{"compound": "1L-Mo₀.₇₅W₀.₂₅S₂/1L-SiH", "method": "r²SCAN+rVV10", "E_bind [meV/Å²]": 9.94, "interfacial distance [Å]": 2.678, "interface dipole barrier [eV]": 0.033}
{"compound": "Ta on InGaP2(110)", "method": "r2SCAN", "interfacial energy γ [J/m^2]": -0.52}
{"compound": "I4/mcm CoSn2(110) on F-43m BAs(110)", "method": "r²SCAN+rVV10", "remark": "this method failed a lab check: work of separation", "ideal work of separation [J/m^2]": 1.48}
{"compound": "Pnma Sb2S3(100) on P213 FeSi(110)", "method": "r²SCAN+rVV10", "ideal work of separation [J/m^2]": 1.57, "minimum interfacial distance [Å]": 2.06, "potential step due to the interface dipole [eV]": -0.88}
{"compound": "P-4m2 CdZnTe2(001) [zincblende (100)] on F-43m GaSb(100), fit 2", "method": "HSE06", "remark": "not checked against measurements", "ΔEv (film relative to the substrate) [eV]": -0.54, "ΔEc (film relative to the substrate) [eV]": 0.35}
{"compound": "SnO₂(101) (rutile structure)/CuPd(110) interface", "method": "r²SCAN+rVV10 with HSE06 band edges", "n-type Schottky barrier height [eV]": 0.16}
{"compound": "MgCu₂(111)/Ni₃Sn₄(001)", "method": "r²SCAN+rVV10", "ideal work of separation [J/m^2]": 2.46, "minimum interfacial distance [Å]": 2.35, "work function of the film minus that of the substrate [eV]": 0.23}
{"compound": "δ-NbN(100)/MgTe(10-10)", "method": "r²SCAN+rVV10", "minimum interfacial distance [Å]": 2.11, "potential step due to the interface dipole [eV]": -1.31}
{"compound": "AlN(000-1) covered by LaPt₂", "method": "r2SCAN", "interfacial energy γ [J/m^2]": 1.50}
{"compound": "Fe3Ge on ZnO(0001)", "method": "r²SCAN with HSE06 band edges", "remark": "this method failed its lab check", "n-type Schottky barrier height [eV]": -0.32, "p-type Schottky barrier height [eV]": 2.82}
{"compound": "Ti₃SiC₂(0001)/ScPt(111)", "method": "r²SCAN+rVV10", "ideal work of separation [J/m^2]": 3.73, "minimum interfacial distance [Å]": 2.33, "work function of the film minus that of the substrate [eV]": 0.77}
{"compound": "Co₂Si(001)/hexagonal CuAlO₂(11-20)", "method": "r²SCAN+rVV10", "minimum interfacial distance [Å]": 1.93, "potential step due to the interface dipole [eV]": 0.69}
{"compound": "Nb₃Te₄(10-10)/InPO₄(011)", "method": "r²SCAN+rVV10", "minimum interfacial distance [Å]": 1.99, "potential step due to the interface dipole [eV]": -2.54}
{"compound": "Si(111) covered by ZrNi₂Si₂", "method": "r2SCAN", "interfacial energy γ [J/m^2]": 1.33}
{"compound": "amorphous La0.5Ta0.5O1.22N0.52 on GaN", "method": "r2SCAN", "remark": "a learned potential made the glass", "gate insulator density ρ_ins [g/cm³]": 7.178, "ε∞ of the gate dielectric": 4.881}
{"compound": "α-Ga₂O₃(0001) covered by NbAu₂", "method": "r2SCAN", "interfacial energy γ [J/m^2]": -0.07}